We ran PBEsol on HSE06 geometries on the H–La complex (Hᵢ–La_{Hf}) in hafnium oxide (HfO₂) (Pca2₁, no. 29) (charge -1, spin 1/2, about C1 symmetry, nucleus: Hf with 7 O at 2.02 to 2.26 Å, 4.28 Å from the atom with the most spin) (remark: this charge is never the stable one; the electron may be partly the host's own) and found that its net spin within the atom's Voronoi cell is 0.008 electrons.